1. single Pt adatom at a close-packed step on vicinal Cu(100): r2SCAN+rVV10 (remark: this method missed its lab check on metal adatoms) adatom adsorption energy at the lower step edge, referenced to the isolated atom (negative if bound) -5.952 eV
2. single Pt adatom at a close-packed step on vicinal Mo(110): r2SCAN+rVV10 (remark: this method missed its lab check on metal adatoms; the slab's magnetism may be an artefact) adatom adsorption energy at the lower step edge, referenced to the isolated atom (negative if bound) -7.060 eV